First-principles data

We ran PBEsol on a Cu atom occupying a Zn lattice site (next to 4 Ta and 8 Zn) in TaZn₃ (space group P4/mmm) (1/24 substitution) and found that its substitution energy is -0.3 eV.
We ran r2SCAN+rVV10 on a Pt atom occupying an Ir lattice site in La₂Ir₃Ga (space group R3̄m) (1/12 substitution) and found that its substitution energy is -0.7 eV.
We ran r2SCAN+D3(BJ) on a Cr atom occupying a Sb lattice site (3-fold site) in Sb₂AsS₂ (space group C2/m) (1/12 substitution) and found that its substitution energy is 0.2 eV.
We ran HSE06 on a Lu atom occupying a Nb lattice site (12-fold site) in Nb₅Se₄ (space group I4/m) (1/15 substitution) and found that its substitution energy is 0.6 eV.
We ran r2SCAN+SOC on Ge substituting for Si in LaRhSi (space group P213) (1 in 8) (remark: doubtful: it includes the strain energy of another functional's geometry) and found that its substitution energy is 0.2 eV.
When a Pb atom occupying a Ba lattice site in BaUO₄ (space group Pbcm) (1/4 substitution) is calculated with HSE06, the substitution energy is 4.7 eV.
We ran SCAN+rVV10 on Ge substituting for B in Li2AlBS4 (space group I-4) (1 in 8) (remark: doubtful: it includes the strain energy of another functional's geometry) and found that its substitution energy is 1.6 eV.
When a Nb atom occupying a vanadium lattice site in VMo (space group Pm3̄m) (1/16 substitution) is calculated with TM, the substitution energy is 0.2 eV.